| Formula | Case | Method | Remark | Core-level In 3d5/2 binding-energy shift (relative to In bonded to 3 C in gaseous InEt3) [eV] |
|---|---|---|---|---|
| α-cristobalite SiO2(101) with 4.9 single silanols per nm² | In atom (in C4H10InO3; bonded to O and C, and to 2 O of the surface) of the adsorbed product of the step O-InEt2* + O3 → O-InEt(OOOEt)* (earlier: InEt3 binds at O-H and loses Et as C2H6), coverage 0.61 per nm² | HSE06 ΔSCF on r²SCAN+rVV10 geometries | not checked against measurements; the product may have lower forms | 0.85 |